Calculated properties

MnSe [P4/nmm] by DFT (LDA) → D(E) averaged from about 0.4 eV below to about 0.4 eV above E_F 0.060 states/eV per atom, maximum local spin moment 4.096 μ_B
BaGd2PdO5 [No. 127], (101) surface plane, 8.7 Å film by DFT-HSE06 → EA 2.59 eV
Pt2SSe3 [Cm], sheet, 1 layer by rVV10 → calculated energy gap 1.22 eV
MgY2HfO6 [No. 146], neutral Mg-site vacancy, 40-atom cell, from the pure elements by DFT-HSE06 (remark: doubtful: it includes the strain energy of another functional's geometry) → formation energy 9.91 eV